SiBr(CH₃)₃ adsorbate on Mo(110); rev-vdW-DF2; shortest Br–Mo bond length between adsorbate and surface: 2.79 Å; longest intra-adsorbate C-Si bond length: 1.87 Å; Si–Br bond length in the adsorbate: 2.40 Å
HBr adsorbate on Mo₃Si(110), Si-terminated; rev-vdW-DF2 (remark: some starts fell apart, so it may be short-lived); shortest Br–Mo bond length between adsorbate and surface: 2.84 Å; Br–H bond length in the adsorbate: 1.46 Å
HBr precursor or reactant on an unpassivated β-Mo₂N(001) surface, not dissociated, surface concentration 0.69E14 cm-2; r²SCAN+rVV10 (remark: the surface is metastable, as it has a lower form; at best metastable, as a reacted form is lower in r2SCAN+rVV10); shortest bond from adsorbate Br to surface Mo: 2.75 Å; maximum adsorption-induced Br–H bond length change: 0.027 Å